Compound & Symmetry & Method & Result \\
\hline
cubic K$_{2}$NpSbO$_{6}$ & No. 225 & r2SCAN & net magnetic moment 0.20 μB per atom \\
cubic MnCo$_{3}$N & No. 221 & r2SCAN & bulk modulus 219 GPa \\